Computed values

HSE06 on r²SCAN+rVV10 geometries run on t-HfO₂ (110) slab in vacuum (P42/nmc, 2 cation layers), each surface loses 2 O per 26 Å² cell and gains 2 F per O lost, hkl referred to a 3.6 × 3.6 × 5.2 Å cell (remark: not checked against measurements; the film left that phase as it relaxed, and what it became depends on the search) finished: slab excess energy over the bulk crystal and isolated HF and H₂O at 0 K, divided by the combined area of both faces = -1.546 J m⁻², E_rel w.r.t. bulk monoclinic P21/c, HF(g) and H₂O(g) at 0 K = -1099.6 meV per cation, magnitude of the vacuum-level step across the film = 0.00 eV